Simulation summary

With ωB97M-V//ωB97X-D3(BJ), we obtain for gaseous Ir(CO)(NCMe) (name: (acetonitrile)(carbonyl)iridium) (remark: not checked against measurements) an adiabatic electron affinity (the anion is rearranged) of 1.37 eV.
With HISS, we obtain for a Ge dangling bond back-bonded to three Ge atoms near the GeO₂/Ge(001) interface (0.9 Å into the Ge from interface 1, total charge 0, reaction: Ge-Cl + H2O → Ge-OH + HCl) (remark: one path at one site in one model; the products have a lower arrangement; not checked against measurements) an energy of the final state relative to the neutral passivated site alone and H2O in the gas of 0.75 eV.
Calculations on Sr on Zr's site in monoclinic ZrO2 (P21/c) (charge -1, spin 1/2, about C1 symmetry, nucleus: Zr with 7 O at 2.05 to 2.25 Å, 3.14 Å from the atom with the most spin) with hybrid DFT (HSE06) (remark: this charge is never the stable one) yield a quadrupole coupling eQVzz/h of ⁹¹Zr of -20.5 MHz, a field-gradient asymmetry η of 0.59, a net spin on the atom (in its Voronoi cell) of -0.004 electrons, a net s spin on the atom (in its PAW sphere) of -0.001 electrons and a net d spin on the atom (in its PAW sphere) of -0.003 electrons.
Calculations on an O atom (bonded to 2 In and 2 Ga; to 2 In and 1 Ga without the defect; 2.73 Å from the defect) at interstitial H (charge -1; as H on metal; nearest metals Zn at 1.8 Å, In at 1.8 Å, In at 2.7 Å, Zn at 3.3 Å and Zn at 3.3 Å) in amorphous In-Ga-Zn-O (In:Ga:Zn = 3:2:1) with DFT (r2SCAN) (remark: such values missed their lab check; a learned potential made the glass; usually not the lowest form at this charge; the sign means little, as η is near 1) yield a quadrupole coupling C_Q of ¹⁷O of -2.68 MHz and a field-gradient asymmetry η of 0.95.
Calculations on a near-interface interstitial H atom in the pseudomorphic Al₀.₅Ga₀.₅N-on-GaN(0001) stack (0.1 Å into the Al0.5Ga0.5N from interface 2, the N face, (000-1), of GaN against Al0.5Ga0.5N, bonded to 1 Ga + 1 N at charge +1, bonded to 2 Al + 1 Ga at charge -1) with hybrid DFT (HSE06) (remark: one site in one model; a metastable level; this method missed its lab check) yield a vertical level above valence band of GaN (charge 0 to -1) of 2.99 eV, a relaxation energy after the vertical transition (charge 0 to -1) of 1.22 eV, a vertical level above valence band of GaN (charge -1 to 0) of 0.73 eV, a relaxation energy after the vertical transition (charge -1 to 0) of 1.04 eV and a mass-weighted displacement ΔQ between the charge states (0/-1) of 1.8 amu^½ Å.
Calculations on CH₂C(O)CCHC* + O* → CHC(O)CCHC* + OH* on Ir(100) with optB88-vdW//rev-vdW-DF2 (remark: not checked against measurements) yield a reaction energy (each species adsorbed separately) of -0.41 eV.
Calculations on the recoil ejection of F from the surface of F-modified Mo(100) (5.1 F nm⁻² added to the bare surface) (kick along the outward normal to the F atom, which has 2 F-Mo bonds to the surface and is outermost, 0.79 nm² cell at 0 K) with DFT (r2SCAN) yield a mean length of its F-Mo bonds to the surface (before the kick) of 2.14 Å, a Bader charge of the kicked F (before the kick) of -0.69 e and a mean Bader charge of the Mo bonded to it (before the kick) of 0.24 e.
With rev-vdW-DF2, we obtain for a bilayer of GaSe-type In2SSe (S-In-In-Se from the bottom) on GaSe-type In2SSe (Se-In-In-S from the bottom) sliding from AbbA BaaB to AbbA CbbC stacking (sites lettered from the bottom, anions in capitals) (remark: not checked against measurements; sensitive to the choice of valence shells) an interlayer binding energy (in AbbA CbbC stacking) of 15.93 meV/Å², a sliding barrier (out of AbbA CbbC stacking) of 24.48 meV per unit cell, a sliding barrier per area (out of AbbA CbbC stacking) of 1.805 meV/Å², a sliding barrier (out of AbbA BaaB stacking) of 19.98 meV per unit cell and a peak interlayer shear stress (out of AbbA CbbC stacking) of 409 MPa.